β-cadmium indium selenide (space group I-4) / TASK / calculated energy difference ΔE_g between the smallest direct and fundamental band gaps in TASK: 0.00 eV
tetragonal KCuO (space group I4/mmm) / TASK / calculated energy difference ΔE_g between the smallest direct and fundamental band gaps in TASK: 0.08 eV